DFT results

crystal	functional	remark	enthalpy of activation at 298 K (triplet pathway, from separated reactants) [kJ/mol]
the gas-phase protolysis MoCl4 + CH3CH2OH → Mo(CH3CH2O)Cl3 + HCl	PW6B95-D3(BJ)//ωB97X-D3(BJ)	the same calculation in ωB97M-V missed its lab check on activation energies; the saddle lies below the separated products	-3.1
the gas-phase ligand exchange MoBr4 + SiH(CH3)3 → MoHBr3 + SiBr(CH3)3	r²SCAN-D4//ωB97X-D3(BJ)	not checked against measurements	68.6